Calculated properties

compound	case	method	remark	O 1s core-level binding energy (CLBE, from the surface's pre-adsorption vacuum level, aligned to one measured peak) [eV]	O 1s binding energy shift relative to the substrate peak [eV]
OH-terminated α-quartz SiO2(0001) with 9.7 OH nm⁻² as geminal silanols	O atom (bonded to O and Si of the surface) of reacted atomic O (turned into HO2 (with OH from the slab, on Si)), coverage = 0.70/nm2	PBEsol ΔSCF on r²SCAN+rVV10 geometries	its lab check passed, but had no case like this; other products may be lower; less sure, as electrons probably drifted into a level that the hole pulls down	539.19	1.21
hydroxylated monoclinic HfO2(001) surface (7.6 bridging OH/nm²)	surface O atom (bonded to 2 Hf, and to Hf of the adsorbate; 0.7 Å below the adsorbate-free surface's top heavy atom) beside the adsorbed product of the step O-H* + HfCl4 → O-HfCl3* + HCl, coverage = 0.95/nm2	PBEsol ΔSCF on r²SCAN+rVV10 geometries	its lab check passed, but had no case like this; the product may have lower forms	535.12	-0.29